Within DFT (r2SCAN), hafnium disulphide (HfS₂) (space group Pca2₁, #29) is found to have a volumetric mass density of 6.840 g/cc, a mean NN distance of 2.519 Å, a lattice parameter a of 6.356 Å, a unit cell dimension b of 6.038 Å, a c of 6.138 Å and a d_avg (S site to first-shell neighbours) of 2.605 Å. In the lab, HfS2 (hexagonal, P-3m1) shows a density of 6 g/cm³. Within hybrid DFT (HSE06), PtRh₅ (space group P4/mmm, #123) is found to have a theoretical band gap of 0.00 eV.